Calculated properties

* tetragonal Rb2LiAuH6 in I4/mmm: r2SCAN c13 9.51 GPa, c33 26.62 GPa, c44 12.88 GPa, ν_VRH 0.199, longitudinal sound velocity v_l (polycrystalline) 2.796 km/s, polycrystalline shear wave velocity 1.714 km/s